Simulation summary

LaPt₄ZnAl₂ (#166) by DFT (r2SCAN) → nearest neighbours (Pt–Zn) 2.54 Å, nearest neighbours (Pt–Al) 2.55 Å, nearest neighbours (La–Pt) 3.14 Å
HfFeB₃ (#63) by DFT (r2SCAN) → nearest neighbours (B–B) 1.78 Å, nearest neighbours (Fe–B) 2.08 Å, nearest neighbours (Hf–B) 2.46 Å